Simulation summary

alpha-CaF₂, Pt_Ca; r²SCAN (remark: this charge state isn't settled); nearest-neighbour Pt–F distance, charge state 0 1.98 angstrom; magnitude of the Pt displacement from its lattice site for defect charge 0 1.19 angstrom; nearest-neighbour Pt–F distance, charge state -1 2.10 angstrom; magnitude of the Pt displacement from its lattice site for defect charge -1 1.14 angstrom; nearest-neighbour Pt–F distance, charge state -2 2.02 angstrom; magnitude of the Pt displacement from its lattice site for defect charge -2 1.23 angstrom
Ga vacancy with added 2 H near the interface of Al2O3 on As-terminated In0.5Ga0.5As(001), 5.4 Å into the In0.5Ga0.5As from interface 1, the upper As-terminated (001) face of In0.5Ga0.5As against Al2O3; r²SCAN (remark: one site in one model; the defect moves or rebonds away from this site; not checked against measurements); binding energy (positive if bound) relative to 2 separate atoms of interstitial H 9.1 Å into the In0.5Ga0.5As (Fermi level at the VBM of In0.5Ga0.5As) 1.99 eV; binding energy (positive if bound) relative to 2 separate atoms of interstitial H 9.1 Å into the In0.5Ga0.5As (Fermi level at mid-gap of In0.5Ga0.5As) 2.38 eV; binding energy (positive if bound) relative to 2 separate atoms of interstitial H 9.1 Å into the In0.5Ga0.5As (Fermi level at the CBM of In0.5Ga0.5As) 2.76 eV
GaN, Zn_Ga-Mn_Ga pair, charge +1, spin 1, about Cs symmetry, nucleus: Ga with 4 N at 1.92 to 2.03 Å, 3.2 Å from the atom with the most spin, mean of 2 alike; PBEsol on HSE06 geometries (remark: the isotropic part lacks core polarization); Fermi contact term for ⁶⁹Ga 26.5 MHz; dipolar hyperfine coupling T(⁶⁹Ga) (A∥ = A_iso + 2T) 2.54 MHz
interstitial Ir in amorphous ZrO₂, charge +1, Fermi level at mid-gap, mean over cells' lowest sites; r²SCAN (remark: not checked against measurements; a learned potential made the glass); heat of solution relative to bulk Ir 2.44 eV; solution energy referenced to the isolated Ir atom -4.66 eV
IrO₂ [P4₂/mnm], Pᵢ migration, at the highest saddle for diffusion along [001], P next to 4 O and 4 Ir; r²SCAN (remark: rough, from a coarse k-mesh); relaxation volume ΔV_rel 9.3 Å³
(OH + H)/Si₀.₅Ge₀.₅(100) (Si–OH and Ge–H on each dimer, alternate sides of the row), C atom (in C5H13AlO; bonded to H, O and 2 C) of reacted AlMe2(OiPr) (turned into C5H14AlO2 (with OH from the slab, on Si)), coverage 0.82 per nm²; HSE06 ΔSCF on r2SCAN+rVV10 geometries (remark: not checked against measurements; one random arrangement of the alloy; other products may be lower; less sure, as electrons probably drifted into a level that the hole pulls down); C 1s core-level shift with respect to C bound to H, O and 2 C in gas-phase dimethylaluminum isopropoxide -0.81 eV
monoclinic ZrO₂ [P2₁/c], C_O, on the O site with 3 Zr neighbours at a mean 2.09 Å, net spin 1 μB at charge +3 and 2 μB at charge +2; r²SCAN (remark: it has rearranged away from the named sites; one charge is never the lowest (negative U); the spin is unsure); configuration coordinate displacement ΔQ for the +3/+2 transition 5.82 amu^½ Å; peak atomic displacement for the +3/+2 charge-state pair 1.00 angstrom
transition state for the gas-phase protolysis reaction SiH(CH₃)₃ + HBr → SiBr(CH₃)₃ + H₂, singlet path; ωB97X-D3(BJ); modulus of the imaginary frequency ω‡ 525 cm^-1; additional inter-reactant Si–H bond distance 1.86 angstrom; Mayer bond index of the additional Si–H bond joining the two reactants 0.21; sum of Hirshfeld atomic charges Σq over the fragment from reactant 1 0.32 e
H-terminated Ge(110) (one H per surface Ge atom), etch step (*Ge)(*GeH)2Ge(NH2) + HCl(g) → (*Ge)(*GeH)GeCl(NH2) + *GeH2 (HCl breaking the Ge-Ge chain bond), 1.36 nm² cell; RPBE//r2SCAN+rVV10 (remark: r2SCAN+rVV10 missed its lab check on barriers; a higher saddle may lie on the way; a proton is already shared or passed in the adsorbed state); E(TS) − E(adsorbed reactants) 2.03 eV
amorphous phase of In-Ga-Zn-O with 2:1:3 cation stoichiometry, O atom (bonded to 1 In, 1 Ga and 2 Zn; 2.86 Å from the defect) at an O vacancy holding two H (charge +2; as one H on metal and a hydroxyl; the missing O was bonded to 3 In and 1 Zn; nearest metals In at 2.0 Å, Zn at 2.3 Å, In at 2.4 Å, In at 2.8 Å and Zn at 2.8 Å); r²SCAN (remark: not checked against measurements; a learned potential made the glass; without the cell's charged background, about 0.2 eV higher per unit of positive charge; with the core hole its sign may differ); initial-state O 1s core-level binding energy shift relative to the O average in the defect-free film 1.10 eV; initial-state O 1s core-level binding energy shift relative to the same atom in the defect-free structure 0.38 eV
the gas-phase dissociation GaMe2(iPr-amd) → GaMe(iPr-amd) + CH3, iPr-amd: N,N'-diisopropylacetamidinato; ωB97M-V//ωB97X-D3(BJ) (remark: not checked against measurements); bond dissociation energy D_0 3.36 eV
non-crystalline In-Zn oxide of metal composition In:Zn = 2:1, In atom (neighbours O at 2.03, 2.10 and 2.14 Å; H at 1.74 Å; nearest metal Zn at 3.25 Å; 1.74 Å from the defect) at an O vacancy holding one H (charge -1; as H on metal; the missing O was bonded to 3 In; nearest metals In at 1.8 Å, In at 2.1 Å, In at 2.7 Å, In at 3.5 Å and In at 3.6 Å); r²SCAN (remark: such values missed their lab check, which had only other elements; a learned potential made the glass; it may ionize in a larger cell; metals trap two of the electrons, and in HSE06 such forms are almost never as stable as charge +1); QCC C_Q for In-115 -331 MHz; η (EFG) 0.26
beta-Ga₂O₃, Va_Ga-Zr_Ga pair, on the Ga site with 4 O neighbours at a mean 1.84 Å and the Ga site with 4 O neighbours at a mean 1.84 Å, net spin 2 μB at charge 0 and 1 μB at charge -1; HISS (remark: it has rearranged away from the named sites; one charge is never the lowest (negative U); such barriers missed their lab check, and real ones can be far lower); Marcus electron-capture barrier, q = 0 0.32 eV
third transition state in the aqueous cleavage of the Si-O bond of Si(OH)F2-OH by HF, 3 further explicit waters, etchant at 1 mol/L, associative path; at this point: Si-O breaks; B3LYP-D4/C-PCM (remark: the vibrations don't confirm a saddle); modulus of the imaginary frequency ω_i 27 cm^-1
SiO₂ (amorphous, surface OH: 4.1 nm⁻²), band of the bend of CH bonded to two C and Ru (mixed with the C-C stretch of CH bonded to two C and Ru; the highest in wavenumber of 4 such; 2 modes per cell) at the reacting site before the step O-H* + O-Ru(C5H5)* → (O)2Ru* + CpH (earlier: RuCp2 binds at O-H and loses Cp as CpH), 1.5 nm² cell; r2SCAN+rVV10 (remark: not checked against measurements; one small patch, and a learned potential made the glass); absolute IR intensity A per cell (E-field perpendicular to the surface) 1.1 km/mol
extra Sc atom in porous organosilicate glass (SiCOH) with two methyl groups to three Si, charge +2, Fermi level at mid-gap, mean over cells' lowest sites; HSE06 on r2SCAN geometries (remark: not checked against measurements; the glass is a bond-switching model); solution energy referenced to the isolated Sc atom -3.31 eV
amorphous In-Ga-Zn oxide (In:Ga:Zn = 3:2:1), O atom (bonded to 2 Ga and 1 Zn; to 1 In, 2 Ga and 1 Zn without the defect; 2.57 Å from the defect) at interstitial H (charge -1; as a hydroxyl; nearest metals Zn at 2.4 Å, Ga at 2.4 Å, Ga at 2.5 Å, Ga at 2.7 Å and In at 2.9 Å); r²SCAN (remark: such values missed their lab check; a learned potential made the glass; metals trap two of the electrons, and in HSE06 such forms are almost never as stable as charge +1; includes a lasting rearrangement of the glass); electric quadrupole coupling constant C_Q of the O-17 nucleus 4.18 MHz; η (EFG) 0.41
AbA BcB-stacked Janus bilayer MoSSe (S-Mo-Se/Se-Mo-S), at +4% biaxial strain, sites lettered from the bottom, anions in capitals; rev-vdW-DF2 with spin-orbit coupling (remark: not checked against measurements); valence band edge E_v at the zone centre relative to the vacuum above the top surface -5.847 eV; projected weight of the highest-energy valence band state on layer 1 from the bottom 42 %; projected weight of the highest-energy valence band state on layer 2 from the bottom 58 %; E_C(K) − E_vac,top -5.214 eV; proportion of the conduction-band-edge state localised in layer 1 from the bottom 100 %; proportion of the conduction-band-edge state localised in layer 2 from the bottom 0.00 %
intermediate in the gas-phase addition of BCl₃ to VOCl₃ to form V(BCl₂O)Cl₄, singlet, with both the old and the new bonds; ωB97M-V//ωB97X-D3(BJ) (remark: not checked against measurements); enthalpy relative to the separated reactants at 298 K 69.5 kJ/mol
reaction Ti(CH3)Cp2* → Ti(CH3)(Cp)* + (Cp)* on Si-terminated TiSi(210) (axes b < c < a); harmonic transition-state theory on r2SCAN+rVV10//rev-vdW-DF2 (remark: the same calculation in rev-vdW-DF2 missed its lab check on barriers; the barrier may be too low, as DFT didn't follow the whole path); log10 of the forward rate constant in s⁻¹ at 200 °C 10.1; log10 of the forward rate constant in s⁻¹ at 300 °C 10.6; log10 of the forward rate constant in s⁻¹ at 400 °C 11.0; base-10 logarithm of the per-site reverse rate constant in s⁻¹ at 300 °C and unit coverages 3.2
reaction HCOOH* → HCO* + OH* on Ir(211) precovered with 1.6 (Cp) per nm², 1.82 nm² cell; RPBE//rev-vdW-DF2 (remark: the clean surface's cell may differ in width); change in apparent activation energy relative to the clean surface, both measured from the gas phase 0.08 eV
amorphous In-Ga-Zn oxide (In:Ga:Zn = 3:1:1), O atom (bonded to 2 In and 1 Zn; 3.52 Å from the defect) at an O vacancy holding one H (charge -1; as H on metal; the missing O was bonded to 2 In and 2 Zn; nearest metals Zn at 1.8 Å, Zn at 1.9 Å, In at 2.1 Å, In at 2.6 Å and Zn at 3.7 Å); r²SCAN (remark: such values missed their lab check; a learned potential made the glass; it may ionize in a larger cell; metals trap two of the electrons, and in HSE06 such forms are almost never as stable as charge +1); electric quadrupole coupling constant C_Q of the O-17 nucleus 4.56 MHz; η (EFG) 0.47
oxygen interstitial close to the amorphous HfO₂/amorphous Al₂O₃ interface, 4.9 Å into the amorphous Al2O3 from interface 1, bonded to 2 Al + 1 O at charge 0, bonded to 3 Al at charge -2; HSE06 (remark: one site in one model; the defect moves or rebonds away from this site; not converged with the cell's size; its depth differs with its charge; this method missed its lab check); effective correlation energy U (negative for negative-U behavior), charge state -1 -0.53 eV
non-crystalline In-Ga oxide of metal composition In:Ga = 1:5, Ga atom (bonded to 5 O; 3.76 Å from the defect) at interstitial H (charge -1; as H on metal; nearest metals Ga at 1.6 Å, Ga at 2.1 Å, In at 2.9 Å, Ga at 3.0 Å and Ga at 3.0 Å); r²SCAN (remark: not checked against measurements; a learned potential made the glass; usually not the lowest form at this charge; without the cell's charged background, about 0.2 eV higher per unit of positive charge; with the core hole its sign may differ); initial-state Ga 1s core-level binding energy shift relative to the Ga average in the defect-free film -0.18 eV; initial-state Ga 1s core-level binding energy shift relative to the same atom in the defect-free structure -0.17 eV
Pd2Si [P-62m], Fe2P-type structure, in shear on (0001) along [-12-10], other stresses relaxed; r²SCAN; τ_true at shear strain γ = 1.4% 1.45 GPa; τ_true at shear strain γ = 3.5% 3.56 GPa; τ_true at shear strain γ = 7% 6.70 GPa; τ_true at shear strain γ = 10.5% 8.72 GPa; τ_true at shear strain γ = 12.2% 9.40 GPa; τ_true at shear strain γ = 14% 9.93 GPa
diamond(100)-(2×1) with each dimer atom capped by one H, etch step (*C)2(*CH)CH + CH3(g) → (*C)2(*CH)C• + CH4(g) (CH3• taking H), 1.01 nm² cell; RPBE//r2SCAN+rVV10 (remark: not checked against measurements); reactant adsorption energy (negative if bound) 0.02 eV; net energy change from isolated reactants to isolated products -0.22 eV; reaction energy ΔE_r (free reactants to adsorbed products, desorption excluded) -0.15 eV; E_des of the gaseous product -0.06 eV
amorphous In-Ga-Zn oxide (In:Ga:Zn = 1:1:4), O atom (neighbours Zn at 1.97 Å (which has 3 O), Ga at 1.97 Å (5 O), Zn at 2.03 Å (4 O), In at 2.19 Å (6 O); 2.66 Å from the defect) at an O vacancy with one H 3.4 Å away (charge -1; as H on metal; the missing O was bonded to 1 Ga and 2 Zn; the metals nearest to the vacant site are Zn at 1.6 Å, Zn at 1.7 Å, Zn at 2.1 Å, Zn at 2.2 Å and Zn at 3.3 Å); r2SCAN ΔSCF (remark: not checked against measurements; a learned potential made the glass; it may ionize in a larger cell; metals trap two of the electrons, and in HSE06 such forms are almost never as stable as charge +1; includes a lasting rearrangement of the glass; without the cell's charged background, about 0.2 eV higher per unit of positive charge); core-electron binding energy shift ΔCEBE of O 1s from the O mean in the defect-free film -0.18 eV
S diffusion along the coincidence interface of Rh(111) with Si-terminated 3C-SiC(111), matched at 4:3 surface cells, rotated by 30°, SiC strained by 0.7% and 0.7%; PBEsol (remark: the same calculation in r2SCAN missed its lab check; an idealized interface); migration energy of the substitutional sulfur–rhodium vacancy complex along [1̄01] 0.99 eV; migration energy of the substitutional sulfur–rhodium vacancy complex along [12̄1] 0.99 eV; E_m of the S interstitial/interstitialcy along [1̄01] 1.31 eV; E_m of the S interstitial/interstitialcy along [12̄1] 1.31 eV
m-HfO₂, Hᵢ-W_Hf pair, net spin 2 μB at charge -1 and 1 μB at charge -2, in a metastable form at charge -1; r²SCAN; configuration coordinate displacement ΔQ for the -1/-2 transition 5.77 amu^½ Å; peak atomic displacement for the -1/-2 charge-state pair 0.53 angstrom
W(110)–amorphous Al₂O₃–W(110) junction with O added at an areal density of 6.2 nm⁻², Si on Al's site (3.1 Å into the amorphous Al2O3 from the electrode's outer plane; nearest its centre are Si at 0.0 Å, O at 1.6 Å and O at 1.6 Å) in a stack; PBEsol on r2SCAN geometries (remark: atoms' shifts narrowly missed their lab check; one small model of the interface; the stack has a lower, rebuilt form; includes a wider rearrangement of the stack); initial-state Al 2p XPS shift produced by the defect at a single atomic site 3.4 Å from its center 0.24 eV; initial-state O 1s core-electron binding energy shift (ΔCEBE) induced by the defect on one atom lying 3.4 Å from its centre, the lower in value of 2 classes at that radius 0.05 eV; initial-state O 1s core-electron binding energy shift (ΔCEBE) induced by the defect on one atom lying 3.4 Å from its centre, the higher in value of 2 classes at that radius 0.12 eV; initial-state W 4f XPS shift produced by the defect at a single atomic site 3.4 Å from its center 0.11 eV
amorphous GeSe, reaction Ge-Se + H2 → Ge-H + H-Se of one molecule with one Ge-Se bond, at one 2.4 Å bond picked as typical, with the attacked Ge bonded to 2 Se and 2 Ge, and the leaving Se to 2 Ge at an angle of 96° to the bond; rev-vdW-DF2 on r2SCAN+rVV10 geometries (remark: not checked against measurements; a learned potential made the glass); pre-reactive complex energy relative to the separated reactants (free molecule and empty glass) 0.04 eV
aqueous-phase [Sn(C₆H₅O₇)(OH)₂(H₂O)]−, octahedral, singlet, ligand bound by 1 alcohol O and 2 carboxyl O, protonated at carboxyl O; ligand, in any protonation state: citrate; B3LYP-D4/C-PCM with no outer waters; harmonic wavenumber of the highest-frequency mode 3789 cm^-1